Calculated properties

According to r²SCAN+D4, a neutral missing In atom (VIn) (next to 6 Te) in In4Te3 (R-3m, #166) (simulation box of 28 atoms) has a density of states within about 0.4 eV of the Fermi level of 0.394 states/eV per atom. According to DFT (PBE), VSc4Zr2Te2 (Amm2, #38) has a density of states within about 0.4 eV of the Fermi level of 0.847 states/eV per atom. According to r²SCAN+rVV10, AuBe5-type ZrNi5 (F-43m) (remark: doubtful) has a density of states within about 0.4 eV of the Fermi level of 0.877 states/eV per atom and a spin polarisation near the Fermi level of -47.85 %. According to vdW-DF, a substitutional Sn impurity at the Al site (SnAl) in AlScAs2 (R-3m, #166) (1 of 7 replaced) has a density of states within about 0.4 eV of the Fermi level of 0.255 states/eV per atom. According to PBE+D3(BJ), WNbS2Se2 (Pm, #6) has a density of states within about 0.4 eV of the Fermi level of 0.380 states/eV per atom. At the r2SCAN meta-GGA level, a neutral Si vacancy (site 2 of 4) in CSi4 (C2/m) (30-atom cell) shows a density of states within about 0.4 eV of the Fermi level of 0.092 states/eV per atom. At the r2SCAN meta-GGA level, a substitutional Zr impurity at the Hf site (ZrHf) (site 2 of 2) in ordered HfMo0.5W0.5O5 (Cm, #8) (1 of 4 replaced) (remark: doubtful: the average over energy may be far from the value at the Fermi level itself, and can even change the other way) shows a density of states within about 0.4 eV of the Fermi level of 0.006 states/eV per atom. According to r2SCAN meta-GGA, NiCo2Fe (R3m, #160) has a density of states within about 0.4 eV of the Fermi level of 0.843 states/eV per atom, a spin polarisation near the Fermi level of -69.48 % and a largest spin moment on one atom of 2.866 μB.